individual Rh atom on the (0001) surface of Ru
functional: r2SCAN+rVV10
nearest Ru neighbor distance in the transition-state geometry of the most favorable hop: 2.41 Å
saddle-point height over the outermost atom of the clean surface, lowest-energy hopping path: 1.95 Å
q_Bader(TS), lowest-barrier hop: -0.13 e
magnitude of the adatom's Hirshfeld spin moment at the transition state of the lowest-barrier hop: 0.93 μB